DFT results

The (Mg<sub>Si</sub> + C<sub>O</sub>) complex in α-quartz SiO<sub>2</sub> (net charge 0, spin quantum number 1, approx. C1 local symmetry) was studied in PBEsol on HSE06 geometries (remark: the ground state is unsure), where its total spin population on the C atoms equals 1.50 electrons, its total spin population on the Mg atoms equals 0.01 electrons, its total spin population on the O atoms equals 0.36 electrons and its total spin population on the Si atoms equals 0.13 electrons.
Within r²SCAN+rVV10 + transition-state theory with a kT/h prefactor, Si• with Ge, O and Si back bonds near the interface of HfO<sub>2</sub>/SiO<sub>2</sub> on Si<sub>0.75</sub>Ge<sub>0.25</sub>(001) coherently strained to Si (0.6 Å into the Si0.75Ge0.25 from interface 1, the upper (001) face of Si0.75Ge0.25 against SiO2, total charge 0, reaction: Si-H + H2O → Si-OH + H2) (remark: one path at one site in one model; the products have a lower arrangement; not checked against measurements) is found to have a log10 of the ZPE-corrected reverse rate constant in s⁻¹ at 125 °C of -7.5 and a log10 of the ZPE-corrected reverse rate constant in s⁻¹ at 400 °C of 1.1.
Within hybrid DFT (HSE06), the point defect Au<sub>Si</sub> in β-Si<sub>3</sub>N<sub>4</sub> (net magnetization 0 μB (q = -1), 1 μB (q = -2), metastable geometry for q = -1) is found to have a mass-weighted structural difference ΔQ = (Σ m<sub>i</sub> ΔR_i²)^½ between charge states -1 and -2 of 2.30 amu^½ Å and a peak atomic displacement for the -1/-2 charge-state pair of 0.20 Å.
A Zn atom (bonded to 5 O; 3.44 Å from the defect) at interstitial H (charge +1; as a hydroxyl; nearest metals Zn at 2.5 Å, Zn at 2.5 Å, Zn at 2.6 Å, Zn at 2.6 Å and Zn at 2.6 Å) in amorphous In-Zn oxide (In:Zn = 1:3) was studied in HSE06 on r²SCAN geometries (remark: such values missed their lab check; a learned potential made the glass; includes a lasting rearrangement of the glass), where its ⁶⁷Zn quadrupolar coupling constant C_Q equals 18.8 MHz.
Heusler Au2ZrIn (space group Fm-3m) (r2SCAN structure) was studied in hybrid DFT (HSE06), where its ρ₀ × λ, isotropic constant electron mean free path equals 14.5 ×10⁻¹⁶ Ω m².
Within transition-state theory on ωB97M-V//r²SCAN+rVV10, the reaction O-H* + HfCl4 → O-HfCl3* + HCl on 4H-SiC(0001), with one OH on each top Si atom (0.98 nm² cell, gas at 10 Pa) (remark: not checked against measurements; on the hexagonally stacked one of this polytype's two terraces; with estimated vibrations) is found to have an activation energy from the local Arrhenius slope for gaseous product desorption at 250 °C of 0.29 eV and a common logarithm of k<sub>des</sub> in s⁻¹ for the volatile product at 250 °C of 11.8.
scission of surface-bound Al(CH<sub>3</sub>)<sub>3</sub>Br into surface-bound Al(CH<sub>3</sub>)<sub>2</sub>Br and CH<sub>3</sub> on the Al/Sc termination of Al<sub>3</sub>Sc(111) was studied in harmonic transition-state theory on RPBE//rev-vdW-DF2 (remark: an adsorbate has partly split; an earlier saddle may be higher), where its decadic logarithm of the forward rate coefficient in s⁻¹ at 200 °C equals 8.1, its decadic logarithm of the forward rate coefficient in s⁻¹ at 300 °C equals 8.7 and its decadic logarithm of the forward rate coefficient in s⁻¹ at 400 °C equals 9.2.
The reaction [C6H6N]* + GaMe3 → Me* + [C6H6N]GaMe2 (GaMe3 = trimethylgallium) at a full inhibitor layer of aniline (bound by aniline + OH* → C6H6N* + H2O; 4.5 per nm²) on amorphous Al<sub>2</sub>O<sub>3</sub> surface with an OH density of 7.2 nm⁻² (at a gas pressure of 10 Pa, in a 1.11 nm² simulation cell) was studied in transition-state theory on HSE06-D3(BJ)//r²SCAN+rVV10 (remark: not checked against measurements; from a constrained structure, not a true saddle; one patch of a glass that a learned potential made; the slab has a lower form; with estimated vibrations), where its log k (base 10, k in s⁻¹) for the surface reaction from the adsorbed state at 250 °C equals -16.9.
Within DFT (PBEsol), polar orthorhombic ZrO<sub>2</sub> (space group Pca2_1) with compensating V_O on 3.12% of O sites and Al on 12.5% of cation sites, the dopants filling adjacent cation planes normal to the b axis in turn (σ = 0, Zr<sub>28</sub>Al<sub>4</sub>O<sub>62</sub> simulation cell, monodomain, direction 1 = longest axis, direction 3 = +P defined from the fluorite structure) (remark: not checked against measurements; the polar phase is strongly distorted) is found to have a piezoelectric stress constant e33 of -0.79 C m⁻², a piezoelectric stress constant e31 of 0.39 C m⁻², a piezoelectric stress constant e32 of -0.76 C m⁻², a piezoelectric stress constant e15 of -0.04 C m⁻² and a piezoelectric stress constant e24 of 1.11 C m⁻².
Within r²SCAN+SOC, D019 Al<sub>3</sub>Y (remark: not checked against measurements) is found to have a ħ²ω_p² (Drude, E ∥ a) of 12.6 eV² and a cc component of the squared intraband plasma frequency, (ħω_p,cc)² of 32.7 eV².
An O atom (neighbours Ga at 1.83 Å (which has 4 O), Ga at 1.84 Å (4 O), In at 2.25 Å (6 O); 2.84 Å from the defect) at interstitial H (charge -1; as H on metal; nearest metals In at 1.7 Å, Zn at 2.5 Å, Ga at 2.7 Å, Ga at 2.7 Å and Ga at 3.6 Å) in amorphous phase of InGaZnO<sub>4</sub> (3 K/ps quench) was studied in LAK ΔSCF on r²SCAN geometries (remark: not checked against measurements; a learned potential made the glass; usually not the lowest form at this charge; includes a lasting rearrangement of the glass; without the cell's charged background, about 0.2 eV higher per unit of positive charge), where its XPS chemical shift ΔE<sub>b</sub> of the O 1s level relative to its mean in the defect-free film equals -0.62 eV.
C bound to a monovacancy in cubic V (space group Im-3m, cubic) (C 6-fold coordinated to V, vacancy creation included, relative to C in diamond) was studied in RPBE on rescaled r²SCAN geometries (remark: not checked against measurements; run without spin, though r2SCAN would give the crystal moments), where its E<sub>sol</sub> (no ZPE) equals 1.02 eV.
Within transition-state theory on optB88-vdW//r²SCAN+rVV10, the reaction Ru(PhEt)(Et-chd) → Ru(Et-chd)* + PhEt* (Ru(PhEt)(Et-chd) = (1-ethyl-1,4-cyclohexadiene)(ethylbenzene)ruthenium) on pristine Pt(111) (at a gas pressure of 10 Pa, in a 1.07 nm² simulation cell) (remark: r2SCAN+rVV10 missed its lab check on sticking probabilities; a higher saddle may lie on the way; an upper limit; crowded by its periodic images; its electronic state is in doubt; no saddle was found; the adsorbed molecule has a nearly broken bond) is found to have a log10 of net reaction events per site per second at 150 °C, disregarding competing reactions of 4.2, a log10 of net reaction events per site per second at 250 °C, disregarding competing reactions of 4.1, a log10 of net reaction events per site per second at 350 °C, disregarding competing reactions of 4.1 and a log10 of net reaction events per site per second at 450 °C, disregarding competing reactions of 4.0.
A Si atom (bonded to F and 3 C) of gaseous fluorotrimethylsilane (SiMe3F) (gas phase, single molecule) was studied in r²SCAN on r²SCAN+rVV10 geometries, where its Q<sub>Bader</sub> of Si (ground state) equals 2.92 e and its final-state Bader charge of Si, including the core-hole charge equals 2.18 e.
Within LAK on r²SCAN geometries, a Zn atom (bonded to 4 O; to 5 O without the defect; 1.90 Å from the defect) at an O vacancy (charge 0; the missing O was bonded to 1 In, 1 Ga and 2 Zn; nearest metals Ga at 1.7 Å, In at 1.8 Å, Zn at 1.9 Å, Zn at 2.8 Å and Zn at 2.9 Å) in amorphous In-Ga-Zn oxide (In:Ga:Zn = 5:1:6) (remark: such values missed their lab check; a learned potential made the glass) is found to have a ⁶⁷Zn quadrupolar coupling constant C_Q of -12.5 MHz.
Within rev-vdW-DF2//r²SCAN+rVV10, the reaction RuCpEt(CO)2 → Ru(C5H5)Et(CO)* + CO* (RuCpEt(CO)2 = dicarbonyl(cyclopentadienyl)(ethyl)ruthenium) at a full inhibitor layer of acetylacetone (enol) (bound by Hacac → C5H7O2* + ½ H2; 2.5 per nm²) on pristine Ru(0001) (A = 1.57 nm² per cell) (remark: not checked against measurements; the inhibitors move aside, over an unknown barrier) is found to have a reaction energy from the separated reactants to the adsorbed products of 0.09 eV.